When Y3Ni2PdTl3 (Cmcm) is calculated with r2SCAN, the ρ is 9.20 g/cm³, the energy above the convex hull of competing phases is 52 meV per atom, the cohesive energy Ec is 4.02 eV atom⁻¹ and the total density of states (TDOS) at EF is 0.61 per eV per atom.